Computed values

crystal, space group, theory, shear modulus (Hill average) [GPa], Young's modulus (Hill average) [GPa], Poisson's ratio (Hill average), longitudinal speed of sound in a polycrystal [km/s], transverse speed of sound in a polycrystal [km/s], elastic Debye temperature [K]
ZnPdYLa, Amm2, MACE-MPA-0 (machine-learned potential), 18.67, 50.40, 0.350, 3.490, 1.676, 192.0